Calculated properties

Within DFT (r2SCAN), a defect pair of N substituting for O and Ba substituting for Hf in baddeleyite-type hafnia (q = -1, 3-fold coordinated O site, host O–Hf bond lengths 2.04–2.14 Å) is found to have a q_Bader(Hf) for one atom 2.4 Å from the defect center of 2.54 e, a q_Bader(Hf) for one atom 2.5 Å from the defect center of 2.55 e, an average net Bader charge of 2 oxygen atoms at a distance of 2.7 Å from the defect centre of -1.31 e, a q_Bader(O) for one atom 2.8 Å from the defect center of -0.94 e, a q_Bader(O) at 2.9 Å from the defect centre (mean of 3 atoms, lower-valued of 2 distinct sets there) of -1.32 e and a partial charge q from Bader analysis of one O atom 2.9 Å away from the defect center, the higher in signed value of 2 types there of -1.28 e.